Simulation summary

formula; space group; method; result
TaMg2LaN4; Pmn2_1, orthorhombic; r2SCAN; "quadrupole coupling size (Mg) 3.20 MHz; highest NQR line (Mg) 0.913 MHz; field gradient Vzz (Ta) 15.7 ×10²¹ V/m²; field gradient's asymmetry (Ta) 0.49; quadrupole coupling size (Ta) 1200 MHz; highest NQR line (Ta) 251 MHz"
BiSn3Nb12; Pmmm, orthorhombic; r2SCAN; "absorption of a small sphere in water (400 to 700 nm) 11 μm²/μm³; absorption of a small sphere in water (700 to 1350 nm) 4.0 μm²/μm³"
La5SbSe4; Immm, orthorhombic; r2SCAN+rVV10; "field gradient Vzz (Sb) -1.63 ×10²¹ V/m²; field gradient's asymmetry (Sb) 0.72; quadrupole coupling size (Sb) 21.4 MHz; highest NQR line (Sb) 5.94 MHz"
In5Ni2Ti; I4/mmm, tetragonal; r2SCAN; "mean Bader charge (Ti) 1.05 e; mean Bader charge (Ni) -0.38 e; mean Bader charge (In) -0.06 e"